Calculated properties

1. the aqueous cleavage of the Si-N bond of Si(OPO(OH)2)(OH)2-NHSiH3 (a cluster model of nitride in phosphoric acid) by H3PO4 with H3O⁺, 3 further explicit waters, etchant at 1 mol/L, its parts already together, associative path: ωB97M-V/SMD//B3LYP-D4 (remark: this method missed its lab check; ωB97M-V's Si-N barriers are far below those from measured etch rates) ΔG‡ at 25 °C (maximum rise in G from the reactants or any prior minimum) 28.6 kJ/mol, lg(k/s⁻¹) per bond from Eyring theory at 25 °C and c(preassociated etchant) = 1 mol/L 7.8
2. the aqueous cleavage of the Si-O bond of Si(OH)2F-OSi(OH)3 (a cluster model of SiO2) by HF, 2 further explicit waters, etchant at 1 mol/L, associative path: DLPNO-CCSD(T)/CBS//B3LYP-D4 plus ωB97M-V/SMD solvation (remark: this method missed its lab check) ΔG‡ at 25 °C (maximum rise in G from the reactants or any prior minimum) 53.3 kJ/mol, log₁₀(k_TST/s⁻¹) per bond (25 °C, [etchant] = 1 M) 3.5
3. Si–O bond cleavage in Si(OH)2F-OSi(OH)3 (a cluster model of SiO2) by H3PO4 in aqueous solution, with 3 extra explicit water molecules and 1 M etchant, via an associative route: PBE0-D3(BJ)/SMD//B3LYP-D4 (remark: this method missed its lab check) ΔG‡ at 25 °C (maximum rise in G from the reactants or any prior minimum) 58.7 kJ/mol, log₁₀(k_TST/s⁻¹) per bond (25 °C, [etchant] = 1 M) 2.5
4. aqueous oxidation of the Si-H bond of an edge SiH-H group on an H-capped ten-atom silicon cage modelling the Si(100) face, by H2O2 with HCl, +3 explicit H2O, [preassociated etchant] = 1 M, one-step oxidation: r2SCAN-D4/SMD//B3LYP-D4 (remark: this method missed its lab check) ΔG‡ at 25 °C (maximum rise in G from the reactants or any prior minimum) 83.1 kJ/mol, lg(k/s⁻¹) per bond from Eyring theory at 25 °C and c(preassociated etchant) = 1 mol/L -1.8
5. the aqueous cleavage of the Si-O bond of SiF3-OSiH3 (a cluster model of SiO2) by OH⁻, 4 further explicit waters, etchant at 1 mol/L, an alternative to the lowest path found, associative path: LC-ωPBE-D3(BJ)/SMD//B3LYP-D4 (remark: this method missed its lab check; rough, as a constrained structure stands in for a saddle) ΔG‡ at 25 °C (maximum rise in G from the reactants or any prior minimum) 62.3 kJ/mol
6. acidic Si–O hydrolysis (cluster: Si(OSiH3)(OH)2-OSiH3, model for: SiO2, etchant: aq. H3O⁺), 1 extra explicit H2O, 1 M etchant, associative mechanism: LC-ωPBE-D3(BJ)/SMD//B3LYP-D4 (remark: this method missed its lab check; with so few waters the barrier may be far off) ΔG‡ at 25 °C (maximum rise in G from the reactants or any prior minimum) 80.3 kJ/mol, log₁₀(k_TST/s⁻¹) per bond (25 °C, [etchant] = 1 M) -1.3
7. Si–Ge bond cleavage in Si(OH)2F-GeH3 (a cluster model of SiGe) by F⁻ in aqueous solution, with 3 extra explicit water molecules and 1 M etchant, via an associative route: ωB97M-V/SMD//B3LYP-D4 (remark: this method missed its lab check; ωB97M-V's barriers for Ge and SiGe are far above those from measured etch rates) ΔG‡ at 25 °C (maximum rise in G from the reactants or any prior minimum) 30.8 kJ/mol, log₁₀(k_TST/s⁻¹) per bond (25 °C, [etchant] = 1 M) 7.4, Eyring log(k_2/M⁻¹ s⁻¹) per bond at 25 °C and infinite dilution 7.4
8. Ti–O bond cleavage in Ti(OH)3-OTi(OH)3 (a cluster model of TiO2) by H3PO4 in aqueous solution, extra explicit waters: 4, etchant: 1 M, path: new group binds to the metal first: ωB97M-V/SMD//B3LYP-D4 (remark: this method missed its lab check; a lower path may exist; the metal has fewer neighbors than in many solids, so may react far more easily than its film; the metal may hold too few waters; ωB97M-V's barriers on metals are below measured ones; forms with a further bridge, which can be much lower, were left out) ΔG‡ at 25 °C (maximum rise in G from the reactants or any prior minimum) 46.4 kJ/mol, log₁₀(k_TST/s⁻¹) per bond (25 °C, [etchant] = 1 M) 4.7
9. aqueous cleavage of the Si-H bond of Si-H at a corner of a ten-atom cage cut from silicon and capped with H, as on a (111) face (a cluster model of silicon) by HF with H3O⁺, adduct-free direct pathway, 1 M etchant as a preformed complex, 3 added explicit waters: r2SCAN-D4/SMD//B3LYP-D4 (remark: this method missed its lab check) ΔG‡ at 25 °C (maximum rise in G from the reactants or any prior minimum) 129.7 kJ/mol, lg(k/s⁻¹) per bond from Eyring theory at 25 °C and c(preassociated etchant) = 1 mol/L -9.9
10. H3O⁺-promoted acid hydrolysis of the Si-F bond of the halogen-etched Si model cluster Si(SiH3)3-F in water, reactants plus 6 explicit H2O, etchant conc. 1 M, direct non-adduct route: ωB97M-V/SMD//B3LYP-D4 (remark: this method missed its lab check; probably too high, as the hydronium must stay beside the bond) ΔG‡ at 25 °C (maximum rise in G from the reactants or any prior minimum) 58.1 kJ/mol, log₁₀(k_TST/s⁻¹) per bond (25 °C, [etchant] = 1 M) 2.6, Eyring log(k_2/M⁻¹ s⁻¹) per bond at 25 °C and infinite dilution 2.6
11. Si–Si bond-breaking reaction of HF2⁻ with Si(OH)3-Si(OH)3, a cluster model for silicon, in water, with 3 extra explicit water molecules and 1 M etchant, via an associative route: ωB97M-V/C-PCM//B3LYP-D4 (remark: this method missed its lab check) ΔG‡ at 25 °C (maximum rise in G from the reactants or any prior minimum) 63.2 kJ/mol, log₁₀(k_TST/s⁻¹) per bond (25 °C, [etchant] = 1 M) 1.7
12. Si(NHSiH3)(NH2)2-NHSiH3 + N(CH3)4⁺/OH⁻ reaction in water (Si–N cleavage, silicon nitride cluster model), 3 extra explicit H2O, [preassociated etchant] = 1 M, associative alternative to the lowest-energy path found: ωB97M-V/SMD//B3LYP-D4 (remark: this method missed its lab check; ωB97M-V's Si-N barriers are far below those from measured etch rates) ΔG‡ at 25 °C (maximum rise in G from the reactants or any prior minimum) 54.1 kJ/mol
13. the aqueous cleavage of the Si-N bond of Si(NH2)3-NH2 (a cluster model of silicon nitride) by water, 1 further explicit water, in pure water, associative path: PBE0-D3(BJ)/SMD//B3LYP-D4 (remark: this method missed its lab check; ωB97M-V's Si-N barriers are far below those from measured etch rates) ΔG‡ at 25 °C (maximum rise in G from the reactants or any prior minimum) 83.7 kJ/mol, log10 of the reaction rate per bond in 1/s from the Eyring equation for pure water at 25 °C -1.9
14. acidic hydrolysis of Si(OH)3-F with H3O⁺ in aqueous solution (Si–F bond scission), plus 6 explicit H2O, etchant conc. 1 M, proceeding associatively on a path other than the lowest found: ωB97M-V/C-PCM//B3LYP-D4 (remark: this method missed its lab check; probably too high, as the hydronium must stay beside the bond) ΔG‡ at 25 °C (maximum rise in G from the reactants or any prior minimum) 96.7 kJ/mol
15. wet-chemical oxidation of the germanium–tin bond in GeH2(OH)–SnH3 (GeSn cluster model) by aqueous peracetic acid, single-step oxidation in 1 M etchant, 3 extra water molecules treated explicitly: LC-ωPBE-D3(BJ)/SMD//B3LYP-D4 (remark: this method missed its lab check) ΔG‡ at 25 °C (maximum rise in G from the reactants or any prior minimum) 132.5 kJ/mol, log₁₀(k_TST/s⁻¹) per bond (25 °C, [etchant] = 1 M) -10.4
16. Si-Si bond cleavage in Si(SiH3)2(OH)-SiH3 (a cluster model of silicon) by NH3 in aqueous solution, 3 additional H2O treated explicitly, etchant at 1 mol dm⁻³, associative route as a second alternative to the lowest found: ωB97M-V/SMD//B3LYP-D4 (remark: this method missed its lab check; rough, as a constrained structure stands in for a saddle) ΔG‡ at 25 °C (maximum rise in G from the reactants or any prior minimum) 127.6 kJ/mol